Within r²SCAN+rVV10, WSn2S2Se4 (P3m1) (at 3 GPa) is found to have a R(589 nm) of 25.25 %, a n at 589 nm of 2.931, a k (589 nm) of 0.481, a n at 193 nm of 2.302 and a k (193 nm) of 2.409. Within r2SCAN, cubic InO8Zn6 (Fm-3m) is found to have a cell volume per atom of 14.0 A^3/atom. Within MS0, monoclinic SSeV (Cm) (spins ferromagnetic) (remark: doubtful: it includes the strain energy of another functional's geometry) is found to have a formation energy from the elements of -0.84 eV atom⁻¹. Within HSE06+D3, triclinic C6H4F8N2O6 (P-1) (at 2 GPa) is found to have an a-axis lattice constant of 4.804 Å, a length of lattice vector b of 6.147 Å, a cell length c of 8.667 Å, a calculated density of 2.334 g/cc, a mean NN distance of 1.257 Å and a shortest H–X distance (X in the first shell) of 1.086 Å.